The (001) surface of SrH4N2 in I41/amd (8.2 Å film) was studied in HSE06, where its ionization potential (IP) equals 4.77 eV.